Simulation summary

* tetragonal AgAl₂AsSe₂ [I4̄m2]: HSE06 hybrid DFT formation energy -0.71 eV/atom
* tetragonal UWN₄ [P4/mmm]: r2SCAN meta-GGA (remark: doubtful) formation energy -0.56 eV/atom